Calculated properties

Task: estimate the optB88-vdW//rev-vdW-DF2 result for the adsorbed Ta(NH2)(HF)F3 species on the N-terminated (10-11) facet of ε-phase TaN (remark: the same calculation in rev-vdW-DF2 missed its lab check).
Answer: E_form using solid Ta and HF, NH3 and H2 gases as references -8.00 eV

Task: estimate the PBE0-D3(BJ)/SMD//B3LYP-D4 with 12 explicit outer waters result for the acid–base equilibrium [Ni(C6H5N3)(H2O)5]²⁺ ⇌ H⁺ + [Ni(C6H4N3)(H2O)5]⁺ in aqueous medium (ligand, in any protonation state: benzotriazole) (remark: the same calculation in ωB97M-V/SMD missed its lab check; the method's mean absolute error on like measurements is 2.2 log units).
Answer: negative base-10 logarithm of the acid dissociation constant at 25 °C 0.9

Q: What does r²SCAN+rVV10 give for a C atom (in C2H3O2; bonded to 3 H and C) of reacted acetic acid (split into C2H3O2 (on Zn) and H (on O)) on hydroxylated wurtzite ZnO(0001), with 5.6 bridging OH per nm² (coverage 0.92 per nm²) (remark: the slab has an unscreened polarization field; other products may be lower)?
A: The d_C-H is 1.09 Å, the bond distance R(C–C) is 1.51 Å and the height along the surface normal, measured from the adsorbate-free slab's topmost heavy atom is 2.8 Å.

Task: estimate the rev-vdW-DF2 result for the saddle point for N migration into the Al/Ir-terminated (110) surface of IrAl (N at 2.0 at./nm², between its strongest binding sites on the surface and within 2.15 Å below it).
Answer: wavenumber ν̃ of the lower of two localised N modes across the path in a static lattice 506 cm-1 and upper transverse-mode frequency of nitrogen in the rigid-lattice approximation 663 cm-1

Task: estimate the PBEsol on HSE06 geometries result for the (C_{O}–H_{i}) defect complex in ordered Hf0.5Zr0.5O2 in Pc (polar orthorhombic phase, Hf and Zr in alternate (001) planes, charge 0, spin 1/2, on the O site with 2 Hf and 1 Zr at a mean 2.11 Å, about C1 symmetry, nucleus: C with 1 H at 1.10 Å, 2 Hf at 2.15 to 2.29 Å and 1 Zr at 2.30 Å, part of the defect and with the most spin) (remark: this charge is never the stable one).
Answer: isotropic ¹³C hyperfine coupling constant 38.9 MHz, ¹³C anisotropic hyperfine parameter b (A∥ = a + 2b) 56.3 MHz and Voronoi spin population of the atom 0.597 electrons

Q: What does r²SCAN+rVV10 give for initially bare MgO(100), after adsorbing 11.4 HF per nm² (1.41 nm² cell) (remark: a rebuilt layer, which a real surface needn't reach)?
A: The mean Bader charge on the unmodified surface, lifted O bonded to 1 added H is -1.74 e, the mean Bader charge after the modification, lifted surface O bonded to 1 H of the added atoms is -1.47 e, the avg. O–Mg backbond length, pre-modification (only bonds left intact, raised surface O with 1 added H attached) is 2.098 Å and the mean d(O–Mg) of intact back bonds after modification (lifted surface O bearing 1 added H) is 2.025 Å.

Q: What does PBEsol give for off-center N on the Si site in Si2 Ti1 in Cmcm (Si 4c site with nearest-neighbor Si at 2.51 Å) (remark: not checked against measurements)?
A: The relative formation energy of N (most stable site = 0) under extreme Ti-rich conditions, at which a native defect forms at no energy cost is 0.74 eV, the relative formation energy of N (most stable site = 0) under extreme Si-rich conditions, at which a native defect forms at no energy cost is 2.51 eV and the E_f − E_f,min for N sites at mid-range chemical potentials is 0.81 eV.

Task: estimate the r²SCAN ΔSCF on HSE06 geometries result for an Al atom (bonded to 4 O at 1.77 to 1.86 Å; 0.9 Å into the amorphous Al2O3 from the interface) in a stack of amorphous HfO2 on amorphous Al2O3 (remark: atoms' shifts narrowly missed their lab check; one small model of the interface; the frozen core made Al's shifts 12% off in test molecules).
Answer: Al 2p binding energy shift relative to the average inside the amorphous Al2O3 0.13 eV

Task: estimate the transition-state theory on r²SCAN+rVV10 (no better than guessing on published processes) result for the initial uptake of MoCl5 after the inhibitor trimethylamine (100 Pa; a full layer wherever it stays) on bare W(110) versus amorphous Si3N4 with 4.3 NH2 and 4.3 NH per nm² (precursor at 10 Pa) (remark: this method missed its lab check on sticking probabilities; first steps on ideal surfaces, not a film's selectivity; one patch of a glass that a learned potential made; the slab has a lower form; this approach missed its lab check on selectivity; uptake on Si3N4 may be too high; uptake on W(110) is rough).
Answer: lg of the substrate-to-substrate uptake rate ratio, W(110) divided by Si3N4, T = 250 °C 0.0, lg of the substrate-to-substrate uptake rate ratio, W(110) divided by Si3N4, T = 400 °C 0.1 and lg of the substrate-to-substrate uptake rate ratio, W(110) divided by Si3N4, T = 550 °C 0.5

Q: What does HISS give for fluorine interstitial defect in amorphous In-Ga-Zn oxide of metal composition In:Ga:Zn = 2:3:1 (fluoride site at q = -1, F–In bond lengths 2.22 and 2.29 Å, Fermi level at the CBM, referenced to ½F2) (remark: a learned potential made the glass; not checked against measurements; one site in one model)?
A: The energy of formation for charge state -1 is -4.16 eV.

Q: What does r2SCAN give for interstitial H in CuAl2 in I4/mcm (another low site, H next to 2 Al, 1.40 Å from the nearest ideal Al site) (remark: rough, from a coarse k-mesh)?
A: The relaxation volume is 5.2 Å3.

Task: estimate the r²SCAN+rVV10 result for the reaction Cl* + H* → HCl(g) (recombinative desorption; both atoms leave one Si atom) with both atoms from the first of two neighbouring top atoms that aren't dimerised (SiH-Cl and SiH-H) on otherwise hydrogen-covered silicon (001)-(2×1) surface (lateral cell area of 2.36 nm²).
Answer: ZPE correction to E_a -0.12 eV and ZPE(separated products) − ZPE(initial state) -0.08 eV

Task: estimate the PBEsol ΔSCF on r²SCAN+rVV10 geometries result for a surface Al atom (bonded to 3 O, and to Cl of the adsorbate; 0.5 Å above the adsorbate-free surface's top heavy atom) beside reacted Si2Cl6 (split into Cl5Si2 (on Al and O) and Cl (on Al)) on bare α-Al2O3(0001) (coverage 0.73 per nm²) (remark: its lab check passed, but had no case like this; its calibration, in a metal, may not carry over; other products may be lower).
Answer: E_B(Al 2p3/2) (adsorbate-free surface E_vac = 0, calibrated to one experimental line) 78.65 eV

Q: What does PBEsol give for Er-doped polar orthorhombic HfO2 (Pca2₁) with Er on 6.25% of cation sites and charge-compensating vacancies on 1.56% of O sites (zero pressure, single Hf30Er2O63 SQS realization, lowest switching path found with all atoms free to move independently, 32 f.u.) (remark: not checked against measurements)?
A: The ferroelectric switching barrier is 50.9 meV per formula unit.

Q: What does PBE0-D3(BJ) give for the gas-phase reaction GeMe3(OEt) → GeMe2(OEt) + Me?
A: The BDE at 298 K is 325.5 kJ/mol and the reaction entropy change at 298 K, 1 bar is 168 J/(mol K).

Q: What does scalar-relativistic Hartree-Fock give for an isolated system of one neutral aluminum atom and one neutral zirconium atom (zero of energy at infinitely separated atoms, lowest electronic state obtained) (remark: not checked against measurements)?
A: The V(r = 1.1 Å) is 74.28 eV, the V(r = 1.2 Å) is 50.22 eV, the V(r = 1.3 Å) is 33.81 eV, the V(r = 1.4 Å) is 22.92 eV, the V(r = 1.5 Å) is 15.72 eV and the V(r = 1.6 Å) is 10.95 eV.

Task: estimate the r²SCAN+rVV10 with HSE06 band edges result for Cr_{Mo} in 2H-MoSe2 (Δμ_i = 0 for all elements, relative to the elemental phases) (remark: a lower state may be missing; not checked against measurements).
Answer: defect formation enthalpy with the Fermi energy at midgap 1.11 eV and preferred defect charge q with the electron chemical potential at mid-gap 0.00 e

Task: estimate the HSE06 (relaxed in HSE06) result for O interstitial defect in a low-density amorphous InGaZnO4 network (5.53 g cm⁻³) (peroxide dumbbell when relaxed at charge 0, O–In bonds of 2.29/2.29 Å at one end and 2.12/2.22/2.31 Å at the other) (remark: a learned potential made the glass; not checked against measurements, and a related check on crystals missed; one site in one model).
Answer: effective correlation energy U -0.35 eV

Q: What does PBE0-D3(BJ) on r²SCAN+rVV10 geometries give for the reaction B-N + HF → B-F + H-N of one molecule with one B-N bond in a-BN with sp² hybridization (breaking one 1.46 Å bond, chosen for its low saddle-point energy, between an attacked B with 3 N ligands and a leaving N linking 3 B at 95° and 139° to the bond) (remark: not checked against measurements; the glass is a bond-switching model)?
A: The encounter complex energy relative to the infinitely separated molecule and glass is -0.50 eV.

Q: What does r2SCAN give for HfO2 in P21/c (baddeleyite structure, axes a < b < c, β = 100°, in shear on (011) along [100], other stresses relaxed) (remark: past the peak, where the crystal may have given way)?
A: The strain normal to the shear plane at 12.2% shear strain is 1.4 %.

Q: What does r2SCAN give for O_i at the NiAl(110)/Ru(0001) CSL interface (area per solute 0.93 nm², surface cell ratio 8:15, relative rotation 30°, residual Ru strain -0.2% / -2.2%) (remark: not checked against measurements; an idealized interface, with no sites tried inside the Ru)?
A: The most negative segregation energy from an interstitial site in bulk NiAl (negative if segregation is favoured) is -0.72 eV.

Q: What does PBEsol ΔSCF on r²SCAN+rVV10 geometries give for a Hf atom (in Cl3Hf; bonded to 3 Cl, and to O of the surface) of the adsorbed product of the step O-H* + HfCl4 → O-HfCl3* + HCl on dehydrated amorphous SiO2 with strained, exposed Si sites and 1.4 free OH/nm² (adsorption density 0.69 nm⁻²) (remark: its lab check passed, but had no case like this; one small patch, and a learned potential made the glass; the surface is metastable, as it has a lower form; its calibration, in a metal, may not carry over; the product may have lower forms; less sure for a transition metal in a compound)?
A: The E_B(Hf 4f7/2) (adsorbate-free surface E_vac = 0, calibrated to one experimental line) is 22.95 eV.

Task: estimate the r²SCAN-D4//PBE0-D3(BJ) result for the gas-phase reaction Hf(NMe2)3(OMe) → Hf(NMe2)2(OMe) + NMe2 (remark: not checked against measurements).
Answer: BDE at 298 K 360.5 kJ/mol

Task: estimate the LDA result for Pb-doped polar orthorhombic HfO2 (Pca2₁) with Pb on 9.38% of cation sites and charge-compensating vacancies on 4.69% of O sites (fully relaxed, single Hf29Pb3O61 SQS) (remark: not checked against measurements).
Answer: calculated VBM–CBM gap (counting any defect levels) 2.81 eV